Crystal, Space group, Method, Volume [Å^3/atom]
cubic Ag3CuI4, No. 215, WC, 31.6
monoclinic Al12P9Sb2As, No. 8, DFT-PBE, 22.5